Calculated properties

Formula	Space group	Case	Theory	Remark	E_surf [J/m²]
yttrium niobate (100)	P21	5.1 Å film	DFT-r2SCAN	doubtful	1.05